Simulation summary

Crystal  Space group  Functional  Remark  Result  observed
In2La2I  P6_3/mmc  r²SCAN+rVV10  -  calculated energy gap 0.0 eV  -
BiSbSe3  Pmn2_1  r²SCAN+D4  -  mass density 6.36 g/cm³; energy above the convex hull of competing phases 49 meV atom⁻¹  -
Ir2CaSiP  I4mm  a learned potential, at 300 K with vibrations, on a structure that the potential relaxed and DFT didn't  -  volume at 300 K from a machine-learned potential including vibrational effects 16.08 Å³/atom  -
SrZr(BO3)2  R-3  HSE06  -  calculated energy gap 6.5 eV  -
Bi2CdSr  I4/mmm  PBEsol, fully quasi-harmonic  -  mean linear thermal expansion coefficient at 300 K (full QHA, PBEsol) 22.3 ppm/K  -
Cd2Ca  P6_3/mmc  r²SCAN  -  solar absorptance α_s (flat surface) 28 %; plasmonic FOM (−Re ε/Im ε) at 250 nm 0.67; R at 250 nm 49 %; T_vis (daylight, 10 nm thick film) 30 %  -
aluminium nitride  Fm-3m  r²SCAN  -  formation enthalpy -1.5 eV per atom  AlN (wurtzite, P63mc): formation enthalpy -318.4 kJ/mol (300 K)
K2NaZn3P3  P-62m  r²SCAN  without LO-TO splitting  maximum zone-center phonon frequency (no LO-TO splitting) 382 cm-1  -
Hg2Ca  P6/mmm  r²SCAN  -  lowest of the three principal plasma energies 4.79 eV; solar absorptance α_s (flat surface) 33 %; plasmonic FOM (−Re ε/Im ε) at 555 nm 0.81; R at 555 nm 75 %; T_vis (daylight, 10 nm thick film) 32 %; polarization contrast in reflectance at 555 nm 5 points  -
beta-sodium metagallate  -  HSE06  -  calculated smallest valence-to-conduction band separation at the same k-point 4.65 eV; mass density 3.91 g/cm³; energy above the convex hull of competing phases -136 meV atom⁻¹  density 3.91 g/cm³ (β-NaFeO2 type)
Tl2(BH4)Cl  R3m  vdW-DF-cx  -  net magnetization 0.0 μB/atom  -
Ru2WVTa4  I4/mmm  r²SCAN+rVV10  -  formation enthalpy -0.3 eV per atom  -
Rh3S8  R-3  r²SCAN  -  mean atomic volume 17 Å³/atom  -
La2I  P-3m1  r²SCAN  the magnetic order is undecided  net magnetization 0.2 μB/atom  -
CrMoC2  P-6m2  r²SCAN  -  mean atomic volume 9 Å³/atom  -
CaAs3  P-1  r²SCAN  -  mass density 4.69 g/cm³; energy above the convex hull of competing phases -27 meV atom⁻¹; E_coh per atom 3.35 eV per atom; total DOS at the Fermi energy 0.02 per eV per atom  density 4.78 g/cm³ (CaP3 type, X-ray density, X-ray diffraction)